Crystal	Space group	Functional	Enthalpy of formation [eV/atom]
BaNa$_{2}$SiS$_{4}$	I$\bar{4}$2m, tetragonal	r2SCAN	-1.53
AlNaK$_{2}$As$_{2}$	Ibam, orthorhombic	r2SCAN+rVV10	-0.73
A15 AuTi$_{3}$	-	PBEsol	-0.41
cubic K2SiH6	Fm-3m	r2SCAN	-0.25
RuYCaSrO$_{6}$	Pc, monoclinic	r2SCAN	-2.72
AlFe$_{2}$Dy	P$\bar{3}$m1, trigonal	r2SCAN	-0.19
Co$_{17}$La$_{2}$	R$\bar{3}$m, rhombohedral	r2SCAN	0.01
cubic Mn$_{7}$CdO$_{12}$	-	r2SCAN	-1.98